Calculated properties

Task: estimate the r²SCAN+rVV10//rev-vdW-DF2 result for the reaction Al(CH3)3Cl* → Al(CH3)2Cl* + CH3* on Rh(100) (remark: the same calculation in rev-vdW-DF2 missed its lab check; further bonds break past the saddle).
Answer: activation barrier from the adsorbed reactant 0.12 eV